Computed values

crystal & system & functional & remark & result \\
\hline
rock salt-type Ga0.75Sc0.25N:In (8.33% of cations) & stress-free, one quasi-random Ga32Sc12In4N48 cell & r²SCAN & not checked against measurements & lattice constant a 4.339 Å \\
ferroelectric orthorhombic (Pca2_1) ZrO2 with 3.12% uncompensated oxygen vacancies (per O site) & (001) film at 0% biaxial strain, Zr32O62 cell, single domain, axis 1 the long one and 3 along the polarization as counted from fluorite & r2SCAN+rVV10 & not checked against measurements & piezoelectric constant d33,f of a clamped film (along its normal) -6.07 pm/V \\
reaction (EtCp)* → cyclo[C(CHCH3)CHCHCHCH]* + H* on Al/Ir-terminated IrAl(110) & - & RPBE//rev-vdW-DF2 & not checked against measurements & reaction energy (each species adsorbed separately) -0.27 eV \\
the reaction SiFI* → SiF* + I* on Si-terminated tetragonal MoSi2(112) & - & RPBE//rev-vdW-DF2 & - & activation barrier from the adsorbed reactant 0.08 eV \\
fcc Cu(111) / ~10 Å melt-quenched TaN / fcc Cu(111) junction & the lowest in energy of 3 small samples, listed from the bottom up, close-packed rows parallel, the two leads aligned & PBEsol + Landauer transport & the same calculation in r2SCAN missed its lab check on sharp joins of pure metals; a learned potential made the glass & specific resistance 3.06 fΩ m²; mean electron reflection probability 77.3 %; Landauer conductance per area 0.2524 ×10¹⁵ S/m² \\
clean Si0.75Ge0.25(001)-2×1 & band of the Si-H stretch of SiH bonded to Ge and two Si (one mode per cell) at the reacting site after the step SiH4(g) → SiH3* + H* (at the two atoms of one dimer (bare Si and bare Si)), 2.4 nm² cell & GGA-PBEsol & the product may have lower forms & harmonic wavenumber 2086 cm-1 \\
Al adatom on the (311) surface of fcc Al & ideal cut & PBEsol + transition-state theory with r2SCAN vibrations & the same calculation in r2SCAN missed its lab check; a lower path may exist; no saddle was resolved above the path's highest minimum; the saddle point is unconfirmed & log10 of the defect's own diffusion coefficient in cm²/s at 300 °C (across [0-11]) -7.9; log10 of the surface mass-transport diffusivity δD in cm³/s at 100 °C (across [0-11]) -22.8; log10 of the surface mass-transport diffusivity δD in cm³/s at 300 °C (across [0-11]) -18.2; log10 of the surface mass-transport diffusivity δD in cm³/s at 400 °C (across [0-11]) -16.9 \\
a 2-atom Au cluster on bare AlN(10-10) & unreacted with the surface & GGA-PBEsol & the same calculation in r2SCAN+rVV10 missed its lab check & energy of the heaped or upright form less the flat-lying form 0.96 eV \\
amorphous InGaZnO4 & O atom (bonded to 2 In, 1 Ga and 1 Zn; 3.14 Å from the defect) at an O vacancy (charge 0; the missing O was bonded to 2 In, 1 Ga and 1 Zn; nearest metals In at 2.0 Å, In at 2.1 Å, Ga at 2.4 Å, Zn at 2.4 Å and In at 3.2 Å) & HSE06 on r2SCAN geometries & such values missed their lab check; a learned potential made the glass & quadrupole coupling C_Q of ¹⁷O 2.73 MHz \\
Mo(110) (clean surface) & surface Mo atom (bonded to 10 Mo, and to 2 Cl of the adsorbate; 0.1 Å above the adsorbate-free surface's top heavy atom) beside reacted InCl3 (split into In (on Mo) and 3 × Cl (on Mo)), coverage 0.89 per nm² & PBEsol ΔSCF on r2SCAN+rVV10 geometries & its lab check passed, but had no case like this; other products may be lower & core-level Mo 3d5/2 binding energy (from the Fermi level, calibrated to one measured line) 227.83 eV; core-level Mo 3d5/2 binding-energy shift (relative to the substrate's own line) -0.07 eV \\
capacitor at V = 0 (film: wurtzite Al0.67Sc0.33N (0001), both electrodes: IrAl (001) with Al termination) & 8 cation planes thick, ordered alloy with zigzag chains of the rarer cation, CsCl-type IrAl strained to fit the film, abrupt single-domain model & PBEsol on r2SCAN+rVV10 geometries & the same calculation in HSE06 missed its lab check; the electrode is strained by up to 5.7%; a band edge may be pinned at the Fermi level & electron barrier (interface that the polarization points away from) 0.16 eV; electron barrier (interface that the polarization points toward) 1.28 eV; hole barrier (interface that the polarization points away from) 2.79 eV; hole barrier (interface that the polarization points toward) 1.68 eV \\
SnF4(001) & reaction Sn* + 4 F* + Hacac(g) → Sn vacancy + SnF3(acac)(g) + HF(g) at a top Sn atom (originally bonded to 6 F), 1.65 nm² cell & rev-vdW-DF2//r2SCAN+rVV10 & r2SCAN+rVV10 missed its lab check on which materials etch & overall reaction energy per atom removed 2.91 eV \\
α-cristobalite SiO2(101) surface with 4.9 single silanol groups per nm² & band of the C-C stretch of CH3 bonded to C (mixed with the rock of CH3 bonded to C; bend of CH bonded to two C and Ru; one mode per cell) at the reacting site after the step O-H* + Ru(EtCp)(dmpd) → O-Ru(EtCp)* + Hdmpd (dmpd = 2,4-dimethylpentadienyl), 1.6 nm² cell & rev-vdW-DF2 & the product may have lower forms & mean length of the stretching bonds 1.530 Å \\
isolated neutral Ar–Kr diatomic system & lowest electronic state found, relative to the separate atoms & scalar-relativistic LDA & the same calculation in r2SCAN missed its lab check on noble gases' repulsion below 80 eV & interaction energy (3 Å apart) 0.060 eV; interaction energy (3.25 Å apart) -0.015 eV; interaction energy (3.5 Å apart) -0.032 eV \\
gaseous TeOBr2 & name: dibromooxotellurium & B2GP-PLYP-D3(BJ)//ωB97X-D3(BJ) & not checked against measurements & vertical ionization energy 10.43 eV; adiabatic ionization energy 10.11 eV; vertical electron affinity 1.15 eV; adiabatic electron affinity 2.79 eV; anion vertical detachment energy 3.90 eV \\
N dangling bond (backed by two Si) near the interface of SiO2 on Si3N4 (model 2) & 0.9 Å into the amorphous Si3N4 from interface 2 & HSE06 & one site in one model; one charge is only metastable; the glass itself may hold the carrier; the defect moves or rebonds away from this site; this method missed its lab check & transition level above valence band of amorphous Si3N4 (+1/0) -0.36 eV \\